{"formula": "aqueous conversion of [Mg(C3H2O4)(H2O)4] (octahedral, singlet, ligand bound by 2 carboxyl O) to [Mg(C3H2O4)(H2O)3] (trigonal bipyramidal, singlet, ligand bound by 2 carboxyl O)", "case": "balanced by liquid water; ligand, in any protonation state: malonate", "xc": "ωB97M-V/SMD//B3LYP-D4 with no outer waters", "remark": "not checked against measurements", "standard Gibbs energy change at 25 °C [kJ/mol]": 9.8}
{"formula": "aqueous conversion of [Cu(HO2)(H2O)4]⁺ (square pyramidal, doublet, ligand bound by 1 O, protonated at O) to [Cu(HO2)(H2O)5]⁺ (octahedral, doublet, ligand bound by 1 O, protonated at O)", "case": "balanced by liquid water; ligand, in any protonation state: peroxide", "xc": "ωB97M-V/SMD//B3LYP-D4 with 12 explicit outer waters and a learned potential's vibrations", "remark": "not checked against measurements; unsure by about 10 kJ/mol", "standard Gibbs energy change at 25 °C [kJ/mol]": 7.0}
{"formula": "aqueous conversion of [Fe(CH2O2)(OH)(H2O)4]²⁺ (octahedral, sextet, ligand bound by 1 carboxyl O, protonated at carboxyl O) to [Fe(CHO2)(H2O)5]²⁺ (octahedral, sextet, ligand bound by 1 carboxyl O)", "case": "balanced by liquid water; ligand, in any protonation state: formate", "xc": "ωB97M-V/SMD//B3LYP-D4 with no outer waters", "remark": "not checked against measurements", "standard Gibbs energy change at 25 °C [kJ/mol]": -3.5}
{"formula": "aqueous conversion of [Ti(OH)(H2O)5]³⁺ (octahedral, singlet) to [Ti(OH)(H2O)6]³⁺ (pentagonal bipyramidal, singlet)", "case": "water gained or lost referenced to the liquid", "xc": "ωB97M-V/SMD//B3LYP-D4 with 12 explicit outer waters and a learned potential's vibrations", "remark": "not checked against measurements; unsure by about 10 kJ/mol", "standard Gibbs energy change at 25 °C [kJ/mol]": 23.0}
{"formula": "the aqueous conversion of [In(HO2)(OH)(H2O)4]⁺ (octahedral, singlet, ligand bound by 1 O, protonated at O) to [In(HO2)(OH)(H2O)3]⁺ (trigonal bipyramidal, singlet, ligand bound by 1 O, protonated at O)", "case": "balanced by liquid water; ligand, in any protonation state: peroxide", "xc": "ωB97M-V/SMD//B3LYP-D4 with no outer waters", "remark": "not checked against measurements", "standard Gibbs energy change at 25 °C [kJ/mol]": 16.2}
{"formula": "aqueous conversion of [VO2F2]⁻ (tetrahedral, singlet) to [VO2F2(H2O)]⁻ (trigonal bipyramidal, singlet)", "case": "water gained or lost referenced to the liquid", "xc": "PBE0-D3(BJ)/SMD//B3LYP-D4 with no outer waters", "remark": "not checked against measurements", "standard Gibbs energy change at 25 °C [kJ/mol]": 30.9}
{"formula": "the aqueous conversion of [Mn(NO3)(OH)(H2O)4] (octahedral, sextet, ligand bound by 1 O) to [Mn(NO3)(OH)(H2O)2] (trigonal bipyramidal, sextet, ligand bound by 2 O)", "case": "balanced by liquid water; ligand, in any protonation state: nitrate", "xc": "r2SCAN-D4/SMD//B3LYP-D4 with no outer waters", "remark": "not checked against measurements", "standard Gibbs energy change at 25 °C [kJ/mol]": 3.0}
{"formula": "the aqueous conversion of [Hf(C3H2O4)(OH)3(H2O)]⁻ (distorted octahedral, singlet, ligand bound by 2 carboxyl O) to [Hf(C3H2O4)(OH)3(H2O)2]⁻ (octahedral, singlet, ligand bound by 1 carboxyl O)", "case": "balanced by liquid water; ligand, in any protonation state: malonate", "xc": "r2SCAN-D4/SMD//B3LYP-D4 with no outer waters", "remark": "not checked against measurements", "standard Gibbs energy change at 25 °C [kJ/mol]": 14.1}
{"formula": "the aqueous conversion of [Hf(C6H4O2)(OH)3(H2O)]⁻ (octahedral, singlet, ligand bound by 2 phenolic O) to [Hf(C6H4O2)(OH)3(H2O)2]⁻ (pentagonal bipyramidal, singlet, ligand bound by 2 phenolic O)", "case": "balanced by liquid water; ligand, in any protonation state: catecholate", "xc": "ωB97M-V/SMD//B3LYP-D4 with 12 explicit outer waters and a learned potential's vibrations", "remark": "not checked against measurements; unsure by about 10 kJ/mol", "standard Gibbs energy change at 25 °C [kJ/mol]": 5.0}
{"formula": "the aqueous conversion of [Cu(C2H4NO2)(H2O)3]⁺ (square pyramidal, doublet, ligand bound by 1 O on N and 1 carbonyl O, protonated at amide N) to [Cu(C2H4NO2)(H2O)4]⁺ (octahedral, doublet, ligand bound by 1 O on N and 1 carbonyl O, protonated at amide N)", "case": "balanced by liquid water; ligand, in any protonation state: acetohydroxamate", "xc": "r2SCAN-D4/SMD//B3LYP-D4 with no outer waters", "remark": "not checked against measurements", "standard Gibbs energy change at 25 °C [kJ/mol]": 6.0}
{"formula": "the aqueous conversion of [Co(NH2OH)(OH)(H2O)4]⁺ (octahedral, quartet, ligand bound by 1 amine N, protonated at O on N) to [Co(NH2OH)(OH)(H2O)3]⁺ (trigonal bipyramidal, quartet, ligand bound by 1 amine N, protonated at O on N)", "case": "balanced by liquid water; ligand, in any protonation state: hydroxylamine", "xc": "r2SCAN-D4/SMD//B3LYP-D4 with no outer waters", "remark": "not checked against measurements", "standard Gibbs energy change at 25 °C [kJ/mol]": 13.6}
{"formula": "aqueous conversion of [Co(H3SiO4)2(H2O)4] (octahedral, quartet, ligand bound by 2 O, protonated at O ×6) to [Co(H3SiO4)2(H2O)3] (trigonal bipyramidal, quartet, ligand bound by 2 O, protonated at O ×6)", "case": "balanced by liquid water; ligand, in any protonation state: silicate", "xc": "LC-ωPBE-D3(BJ)/SMD//B3LYP-D4 with no outer waters", "remark": "not checked against measurements", "standard Gibbs energy change at 25 °C [kJ/mol]": -3.5}
{"formula": "aqueous conversion of [Zr(OH)(H2O)6]³⁺ (pentagonal bipyramidal, singlet) to [Zr(OH)(H2O)7]³⁺ (dodecahedral, singlet)", "case": "water gained or lost referenced to the liquid", "xc": "ωB97M-V/SMD//B3LYP-D4 with no outer waters", "remark": "not checked against measurements", "standard Gibbs energy change at 25 °C [kJ/mol]": -5.1}
{"formula": "aqueous conversion of [Fe(CN)3(H2O)3] (octahedral, doublet, ligand bound by 3 C) to [Fe(CN)3(H2O)3] (octahedral, sextet, ligand bound by 3 C)", "case": "ligand, in any protonation state: cyanide", "xc": "ωB97M-V/SMD//B3LYP-D4 with no outer waters", "remark": "not checked against measurements", "standard Gibbs energy change at 25 °C [kJ/mol]": 31.7}
{"formula": "aqueous conversion of [Bi(HO2)2(H2O2)(OH)] (distorted seesaw, singlet, ligand bound by 2 O and 1 OH, protonated at O ×3 and coordinated O) to [Bi(HO2)2(H2O2)(OH)(H2O)] (square pyramidal, singlet, ligand bound by 2 O and 1 OH, protonated at O ×3 and coordinated O)", "case": "balanced by liquid water; ligand, in any protonation state: peroxide", "xc": "r2SCAN-D4/SMD//B3LYP-D4 with no outer waters", "remark": "not checked against measurements", "standard Gibbs energy change at 25 °C [kJ/mol]": 10.4}
{"formula": "the aqueous conversion of [As(C6H4O2)(OH)4]⁻ (octahedral, singlet, ligand bound by 2 phenolic O) to [AsO2(C6H5O2)(OH)]⁻ (tetrahedral, singlet, ligand bound by 1 phenolic O, protonated at phenolic O)", "case": "balanced by liquid water; ligand, in any protonation state: catecholate", "xc": "ωB97M-V/SMD//B3LYP-D4 with no outer waters", "remark": "not checked against measurements", "standard Gibbs energy change at 25 °C [kJ/mol]": 13.8}
{"formula": "aqueous conversion of [Y(H2PO4)(H2O)7]²⁺ (dodecahedral, singlet, ligand bound by 1 phosphoryl O, protonated at phosphoryl O ×2) to [Y(H2PO4)(H2O)8]²⁺ (capped square antiprismatic, singlet, ligand bound by 1 phosphoryl O, protonated at phosphoryl O ×2)", "case": "balanced by liquid water; ligand, in any protonation state: phosphate", "xc": "ωB97M-V/SMD//B3LYP-D4 with 12 explicit outer waters and a learned potential's vibrations", "remark": "not checked against measurements; unsure by about 10 kJ/mol", "standard Gibbs energy change at 25 °C [kJ/mol]": 16.0}
{"formula": "aqueous conversion of [Ba(C4H4O6)(H2O)7] (distorted bicapped square antiprismatic, singlet, ligand bound by 2 alcohol OH and 1 carboxyl O, protonated at coordinated alcohol O ×2) to [Ba(C4H4O6)(H2O)6] (capped square antiprismatic, singlet, ligand bound by 2 alcohol OH and 1 carboxyl O, protonated at coordinated alcohol O ×2)", "case": "balanced by liquid water; ligand, in any protonation state: L-tartrate", "xc": "PBE0-D3(BJ)/SMD//B3LYP-D4 with no outer waters", "remark": "not checked against measurements", "standard Gibbs energy change at 25 °C [kJ/mol]": -10.7}
{"formula": "aqueous conversion of [BiF2(OH)(H2O)2] (distorted square pyramidal, singlet) to [BiF2(OH)(H2O)3] (octahedral, singlet)", "case": "water gained or lost referenced to the liquid", "xc": "ωB97M-V/SMD//B3LYP-D4 with no outer waters", "remark": "not checked against measurements", "standard Gibbs energy change at 25 °C [kJ/mol]": 9.5}
{"formula": "aqueous conversion of [Ti(C2H3O2)(OH)3(H2O)] (distorted octahedral, singlet, ligand bound by 2 carboxyl O) to [Ti(C2H3O2)(OH)3] (trigonal bipyramidal, singlet, ligand bound by 2 carboxyl O)", "case": "balanced by liquid water; ligand, in any protonation state: acetate", "xc": "LC-ωPBE-D3(BJ)/SMD//B3LYP-D4 with no outer waters", "remark": "not checked against measurements", "standard Gibbs energy change at 25 °C [kJ/mol]": 1.0}
{"formula": "aqueous conversion of [Ba(H2PO4)(H2O)8]⁺ (tricapped trigonal prismatic, singlet, ligand bound by 1 phosphoryl O, protonated at phosphoryl O ×2) to [Ba(H2PO4)(H2O)7]⁺ (square antiprismatic, singlet, ligand bound by 1 phosphoryl O, protonated at phosphoryl O ×2)", "case": "balanced by liquid water; ligand, in any protonation state: phosphate", "xc": "PBE0-D3(BJ)/SMD//B3LYP-D4 with no outer waters", "remark": "not checked against measurements", "standard Gibbs energy change at 25 °C [kJ/mol]": -8.6}
{"formula": "the aqueous conversion of [Cu(C2H4NO2)(H2O)] (distorted T-shaped, singlet, ligand bound by 1 amine N and 1 carboxyl O) to [Cu(C2H4NO2)(H2O)2] (T-shaped, singlet, ligand bound by 1 amine N)", "case": "balanced by liquid water; ligand, in any protonation state: glycinate", "xc": "r2SCAN-D4/SMD//B3LYP-D4 with no outer waters", "remark": "not checked against measurements", "standard Gibbs energy change at 25 °C [kJ/mol]": 13.4}
{"formula": "aqueous conversion of [Cu(HO2)2(H2O)3] (square pyramidal, doublet, ligand bound by 2 O, protonated at O ×2) to [Cu(HO2)2(H2O)2] (square planar, doublet, ligand bound by 2 O, protonated at O ×2)", "case": "balanced by liquid water; ligand, in any protonation state: peroxide", "xc": "PBE0-D3(BJ)/SMD//B3LYP-D4 with no outer waters", "remark": "not checked against measurements", "standard Gibbs energy change at 25 °C [kJ/mol]": -2.6}
{"formula": "aqueous conversion of [Ge(C4H4O6)(OH)2(H2O)] (trigonal bipyramidal, singlet, ligand bound by 1 alcohol O and 1 carboxyl O, protonated at alcohol O and carboxyl O) to [Ge(C4H5O6)(OH)3] (tetrahedral, singlet, ligand bound by 1 alcohol O, protonated at alcohol O and carboxyl O ×2)", "case": "balanced by liquid water; ligand, in any protonation state: L-tartrate", "xc": "PBE0-D3(BJ)/SMD//B3LYP-D4 with no outer waters", "remark": "not checked against measurements", "standard Gibbs energy change at 25 °C [kJ/mol]": 11.4}